{"compound": "WSSe", "space_group": "#160", "system": "+0.75% biaxial strain in the (0001) plane", "method": "PBE+D3(BJ)", "frequency of the lowest Γ-point optical mode (negative values denote imaginary frequencies) [cm-1]": 200.5}
{"compound": "fluorite-type PtIn₂", "method": "PBEsol", "frequency of the lowest Γ-point optical mode (negative values denote imaginary frequencies) [cm-1]": 137.4}
{"compound": "SiSn", "space_group": "#69", "system": "-1.2% biaxial strain in the (010) plane", "method": "GFN1-xTB (tight binding)", "remark": "doubtful: it relaxed to a cell whose proportions differ from the given one's by over 8%", "frequency of the lowest Γ-point optical mode (negative values denote imaginary frequencies) [cm-1]": -43.52}
{"compound": "ThOs₂Si₂", "space_group": "#139", "system": "+1.5% uniaxial strain along [001]", "method": "SevenNet-0 (machine-learned potential)", "frequency of the lowest Γ-point optical mode (negative values denote imaginary frequencies) [cm-1]": 58.34}
{"compound": "In₂GaAlN₄", "space_group": "#156", "system": "at 3 GPa", "method": "PET-OMat-S (machine-learned potential)", "frequency of the lowest Γ-point optical mode (negative values denote imaginary frequencies) [cm-1]": 70.22}
{"compound": "spinel Zr₃N₄", "method": "PBE", "frequency of the lowest Γ-point optical mode (negative values denote imaginary frequencies) [cm-1]": 71.55, "optical anisotropy Δn (ne − no)": 0.000}
{"compound": "Sc2GaN3", "space_group": "I4/mmm", "system": "-1.2% uniaxial strain along [001]", "method": "PET-OMat-S (machine-learned potential)", "frequency of the lowest Γ-point optical mode (negative values denote imaginary frequencies) [cm-1]": -79.32}
{"compound": "Pb₂CaWO₆", "space_group": "#225", "method": "PET-OMat-S (machine-learned potential)", "frequency of the lowest Γ-point optical mode (negative values denote imaginary frequencies) [cm-1]": -181.7}
{"compound": "InGaNAs", "space_group": "#25", "method": "PET-OMat-S (machine-learned potential)", "frequency of the lowest Γ-point optical mode (negative values denote imaginary frequencies) [cm-1]": 90.59}
{"compound": "MoS₂", "system": "two-dimensional (2D) nanosheet", "method": "PET-OMAD-S (machine-learned potential)", "frequency of the lowest Γ-point optical mode (negative values denote imaginary frequencies) [cm-1]": 266.1}
{"compound": "SnCdSSe", "space_group": "#160", "method": "MACE-MPA-0 (machine-learned potential)", "frequency of the lowest Γ-point optical mode (negative values denote imaginary frequencies) [cm-1]": 62.81}
{"compound": "LaAgO₂", "space_group": "#166", "method": "PET-OMAD-S (machine-learned potential)", "frequency of the lowest Γ-point optical mode (negative values denote imaginary frequencies) [cm-1]": 82.83}